DFT results

SnGeSTe (R3m) by vdW-DF-C09 (remark: doubtful: the gap is so narrow that the bands may be inverted) -> electron effective mass 0.11 electron masses